Sc3Se8Tl3U in R-3m by r2SCAN+rVV10 → band centre from the valence band top (filled shells, U 5f) -0.70 eV, electrons per atom (filled shells, Se 4p) 4.6, band centre from the valence band top (filled shells, Se 4p) -2.68 eV
Br6K2U in P-31m by r2SCAN+rVV10 → band centre from the valence band top (filled shells, Br 4p) -2.46 eV
PtIn10S10 in Pbam by r2SCAN+rVV10 → band centre from the valence band top (filled shells, S 3p) -2.65 eV
As2BaSe6Te2 in P-1 by r2SCAN+rVV10 → band centre from the valence band top (filled shells, Te 5s) -11.41 eV, electrons per atom (filled shells, Te 5p) 3.7, band centre from the valence band top (filled shells, Te 5p) -3.65 eV, electrons per atom (filled shells, Se 4p) 4.5, band centre from the valence band top (filled shells, Se 4p) -2.59 eV